Simulation summary

At the r2SCAN level, Cu2CoSn (#225) shows a volume per atom of 13.7 Å³/atom.
According to LDA, VGeSi (#22) has an average DOS within approximately ±0.2 eV of the Fermi level of 0.600 states/eV per atom.